rhombohedral Ac₃H₃LiNa₂Sb₃ (space group #155); hybrid DFT (HSE06) (remark: doubtful: it includes the strain energy of another functional's geometry); excess enthalpy over a mechanical mixture of P3m1 LiAcSbH and P3m1 NaAcSbH 1.889 meV/atom